Computed values

* Cu8Ge(100) in I4/mmm, 7.6 Å film: PET-OMat-S (machine-learned potential) γ_surf 1.55 J/m^2
* Ga2PAs in P1, Ge substituting for Ga (site 3 of 4), under +2% of biaxial strain in the (010) plane ({110} on the underlying cubic axes), 1 in 16: PBEsol+D3 (remark: doubtful: it includes the strain energy of another functional's geometry) substitutional energy 1.31 eV
* BaMg4In8 in C2/m: MS-B86bl electronic DOS in a window of about ±0.4 eV centered on the Fermi energy 0.392 states/eV per atom
* ordered In0.25Al0.75P0.5As0.5 in R3m: HSE12+SOC calculated lowest direct bandgap 2.701 eV
* Cs2BiF6(111) in Fm-3m, 21.5 Å film: PET-MAD-S 1.6 (machine-learned potential) γ_surf 0.12 J/m^2
* NaO2Cl in C2/c, selenium atom occupying a chlorine lattice site (Se_Cl), 1 in 6: TM net spin magnetisation per cell 1 μ_B, largest local magnetic moment (spin contribution) 0.332 μ_B
* CdZn6Se7 in R3m: r2SCAN meta-GGA calculated largest spacing between adjacent energy levels near the Fermi level 1.435 eV, calculated ε(lowest unoccupied) − ε(highest occupied) 1.435 eV
* Zr2Co2Sn(100) in P4/mbm, 14.2 Å film: HSEsol calculated energy gap 0.00 eV
* FeCo5(10-10) in P-62m, 3.7 Å film: HSE06 hybrid DFT (remark: doubtful: it includes the strain energy of another functional's geometry) γ_surf 1.59 J/m^2
* BaCu3S3 in R-3, neutral Ba interstitial, 28-atom cell, from the pure elements: DFT (PBEsol) ΔEf -3.25 eV
* ordered Hf0.5Ti0.5Si2 in Pmma: DFT (PBEsol) Debye characteristic temperature from elastic data 552.9 K
* SrMg8Zn4 in I4/mmm, neutral missing strontium atom (V_Sr), 52-atom cell: HSE06 hybrid DFT electronic DOS in a window of about ±0.4 eV centered on the Fermi energy 0.350 states/eV per atom
* MgH2OCl2 in Pnma, (100) surface, 4.4 Å film: HSE06 hybrid DFT conduction band minimum below the vacuum level 2.12 eV
* HfCu4Zn in F-43m, neutral missing hafnium atom (V_Hf), 24-atom cell: r2SCAN meta-GGA electronic DOS in a window of about ±0.4 eV centered on the Fermi energy 0.426 states/eV per atom
* MnSe2O5(001) in C2/c, 12.7 Å film: HSE06 hybrid DFT largest local magnetic moment (spin contribution) 4.463 μ_B
* Bi4V2O11 in P-1, neutral missing oxygen atom (Va_O) (site 4 of 6), 34-atom cell: r2SCAN meta-GGA calculated largest spacing between adjacent energy levels near the Fermi level 1.823 eV, calculated ε(lowest unoccupied) − ε(highest occupied) 1.823 eV
* BaMg2Ag4Zn in R-3m, (11-20) surface, 11.5 Å film: BEEF-vdW work function 3.57 eV
* SrAgCu2Sb2 in P-3m1, (10-10) surface, 3.8 Å film: HSE06 hybrid DFT calculated energy gap 0.00 eV
* BaB6 in Pm-3m, lanthanum atom occupying a barium lattice site (La_Ba), 1 in 8: HSE06 hybrid DFT calculated ε(lowest unoccupied) − ε(highest occupied) 0.000 eV
* MgCu2Se2, (11-20) thin film, about 8 Å thick (on the ordered crystal's own axes): HSE06 hybrid DFT calculated lowest direct bandgap 1.746 eV
* In2SnS in I-42d, Ge substituting for Sn, 1 in 8: HSE06 hybrid DFT calculated largest spacing between adjacent energy levels near the Fermi level 0.233 eV, calculated ε(lowest unoccupied) − ε(highest occupied) 0.233 eV
* InGaAl3Sb5 in R3m: r2SCAN meta-GGA direction-averaged hole mass mh (harmonic mean) 0.153 m_e
* Mg2HfPt3(10-10) in P-3m1, 11.8 Å film: r2SCAN meta-GGA γ_surf 1.64 J/m^2
* YMn2B2 in I4/mmm: DFT (PBEsol) electronic DOS in a window of about ±0.4 eV centered on the Fermi energy 0.739 states/eV per atom, spin polarization near the Fermi level 27.92 %, largest local magnetic moment (spin contribution) 0.834 μ_B